DFT results

At the r2SCAN meta-GGA level, rhombohedral Hf2ZrFe9 in R-3m, no. 166 shows a maximum ρλ over the transport axes of 23.3 ×10⁻¹⁶ Ω m² and a charge-current spin polarization P_j of 13 %.
According to r2SCAN meta-GGA, Cr2FeIr in Immm has a maximum ρλ over the transport axes of 27.6 ×10⁻¹⁶ Ω m².
At the r2SCAN meta-GGA level, tetragonal LaPt3As in I4mm, no. 107 shows a maximum ρλ over the transport axes of 18.2 ×10⁻¹⁶ Ω m².
According to r2SCAN meta-GGA, La2Zn5Al in Cmcm has a maximum ρλ over the transport axes of 26.9 ×10⁻¹⁶ Ω m².
At the r2SCAN meta-GGA level, monoclinic Y3Pt4In2 in C2/m, no. 12 shows a maximum ρλ over the transport axes of 28.9 ×10⁻¹⁶ Ω m².
According to r2SCAN meta-GGA, tetragonal La2CoZnIn in P4/mmm, no. 123 has a maximum ρλ over the transport axes of 19.0 ×10⁻¹⁶ Ω m².
At the r2SCAN meta-GGA level, tetragonal HoIr2Si2 in I4/mmm, no. 139 shows a maximum ρλ over the transport axes of 20.5 ×10⁻¹⁶ Ω m².
At the r2SCAN meta-GGA level, hexagonal YV6Sn4Ge2 in P6/mmm, no. 191 shows a maximum ρλ over the transport axes of 41.8 ×10⁻¹⁶ Ω m² and a charge-current spin polarization P_j of -20 %.
At the r2SCAN meta-GGA level, tetragonal Mg2MnRh9 in P4/mmm, no. 123 shows a maximum ρλ over the transport axes of 10.5 ×10⁻¹⁶ Ω m² and a charge-current spin polarization P_j of -10 %.
At the r2SCAN meta-GGA level, Ti2PdCu2Zn2 in R-3m shows a maximum ρλ over the transport axes of 23.4 ×10⁻¹⁶ Ω m².
At the r2SCAN meta-GGA level, orthorhombic BaCa2Si6 in Immm, no. 71 shows a maximum ρλ over the transport axes of 63.0 ×10⁻¹⁶ Ω m².
At the r2SCAN meta-GGA level, orthorhombic BaCo2Ga3 in Cmcm, no. 63 shows a maximum ρλ over the transport axes of 57.5 ×10⁻¹⁶ Ω m².
According to r2SCAN meta-GGA, tetragonal BaCu2GaGe in P4/nmm, no. 129 has a maximum ρλ over the transport axes of 26.2 ×10⁻¹⁶ Ω m².
At the r2SCAN meta-GGA level, monoclinic HfZr2Ni3PdAs4 in Pm, no. 6 shows a maximum ρλ over the transport axes of 192 ×10⁻¹⁶ Ω m².
According to r2SCAN meta-GGA, Ag3Au2Ga in Pmm2 has a maximum ρλ over the transport axes of 15.6 ×10⁻¹⁶ Ω m².
According to r2SCAN meta-GGA, tetragonal Pt5GaSn in P4/mmm, no. 123 has a maximum ρλ over the transport axes of 15.6 ×10⁻¹⁶ Ω m².